DFT results

Formula & Space group & Method & Θ_D (elastic) [K] \\
\hline
HfLaNaO6Sn & R3 & SevenNet-l3i5 (machine-learned potential) & 424.5 \\
CaMgNb2B8 & Immm & PBEsol & 950.1 \\